Computed values

Calculations on Ba₃SbBO₃ (space group P6₃/mmc) with r2SCAN+rVV10 yield a magnetization M of 0.00 μB per atom. Calculations on LiAl2SbTe2 (space group Cmc21) with the study of doping limits (r2SCAN+rVV10, against HSE06's band edges) yield a p-type Fermi level limit above Ev of 0.25 eV, an n-type doping limit below the conduction band minimum of 0.52 eV and a lesser of the p-type doping limit above EV and the n-type doping limit below EC of 0.25 eV.